When the vapor-phase conversion of NbI5 to Nb(CH3N(CH3)NH)I4 by protonolysis with (CH3)2NNH2 (byproduct HI) is calculated with r²SCAN-D4//ωB97X-D3(BJ) (remark: the same calculation in ωB97M-V missed its lab check on activation energies; part of the path wasn't followed, so the barrier may be higher), the singlet TS enthalpy relative to isolated reactants (T = 298 K) is -9.2 kJ/mol. When the metathesis reaction WO2Cl2 + SiH2I2 → WO2ClI + SiH2ClI in the gas phase is calculated with PBE0-D3(BJ)//ωB97X-D3(BJ) (remark: not checked against measurements), the singlet TS enthalpy relative to isolated reactants (T = 298 K) is 82.8 kJ/mol. We ran PBE0-D3(BJ)//ωB97X-D3(BJ) on the gas-phase protonolysis SiCl2(CH3)(N(CH3)2) + HCl → SiCl3N(CH3)2 + CH4 (remark: the same calculation in ωB97M-V missed its lab check on activation energies) and found that its singlet TS enthalpy relative to isolated reactants (T = 298 K) is 174.4 kJ/mol. We ran PBE0-D3(BJ)//ωB97X-D3(BJ) on the protolysis RuOF4 + (CH3)3CNH2 → RuO((CH3)3CNH)F3 + HF (gas phase) (remark: the same calculation in ωB97M-V missed its lab check on activation energies) and found that its singlet TS enthalpy relative to isolated reactants (T = 298 K) is -55.7 kJ/mol. We ran r²SCAN-D4//ωB97X-D3(BJ) on the gas-phase addition WO2Cl2 + SiCl(CH3)3 → WO(Si(CH3)3(O))Cl3 (remark: not checked against measurements) and found that its singlet TS enthalpy relative to isolated reactants (T = 298 K) is 58.0 kJ/mol. When the gas-phase ligand-exchange reaction Sn(N(CH3)2)4 + Si2H6 → SnH(N(CH3)2)3 + CH3N(CH3)SiH2SiH3 is calculated with PW6B95-D3(BJ)//ωB97X-D3(BJ) (remark: not checked against measurements), the singlet TS enthalpy relative to isolated reactants (T = 298 K) is 21.4 kJ/mol. When the Si(CH3)3 + CHF3 abstraction channel of the gas-phase SiH(CH3)3 + CF3 reaction is calculated with PBE0-D3(BJ)//ωB97X-D3(BJ) (remark: the same calculation in ωB97M-V missed its lab check on activation energies), the activation enthalpy ΔH‡ at 298 K for the doublet pathway from isolated reactants is 2.9 kJ/mol. We ran PBE0-D3(BJ)//ωB97X-D3(BJ) on the oxidative addition reaction Co(CO)3 + CH4 → CoH(CH3)(CO)3 in the gas phase (remark: the same calculation in ωB97M-V missed its lab check on activation energies) and found that its activation enthalpy ΔH‡ at 298 K for the doublet pathway from isolated reactants is 85.1 kJ/mol. When Rh(hfac)(CO)2 + CH3OH → RhH(CH3O)(hfac)(CO)2 (gas phase, oxidative addition) (hfac: hexafluoroacetylacetonate) is calculated with PW6B95-D3(BJ)//ωB97X-D3(BJ) (remark: the same calculation in ωB97M-V missed its lab check on activation energies), the singlet TS enthalpy relative to isolated reactants (T = 298 K) is 179.7 kJ/mol. We ran ωB97M-V//ωB97X-D3(BJ) on the homogeneous gas-phase protolytic reaction between Si(OCH3)4 and HBr producing SiBr(OCH3)3 and CH3OH (remark: this method missed its lab check on activation energies) and found that its singlet TS enthalpy relative to isolated reactants (T = 298 K) is 65.8 kJ/mol. We ran PBE0-D3(BJ)//ωB97X-D3(BJ) on the gas-phase protolysis NbCp(CO)4 + N2H4 → Nb(NH2NH)(CO)4 + CpH (remark: the same calculation in ωB97M-V missed its lab check on activation energies; the saddle lies below the separated products) and found that its singlet TS enthalpy relative to isolated reactants (T = 298 K) is 114.7 kJ/mol. When the homogeneous gas-phase protolytic reaction between Al(CH3)2Cl and CH3SH producing Al(CH3S)(CH3)Cl and CH4 is calculated with ωB97M-V//ωB97X-D3(BJ) (remark: this method missed its lab check on activation energies), the singlet TS enthalpy relative to isolated reactants (T = 298 K) is 22.5 kJ/mol.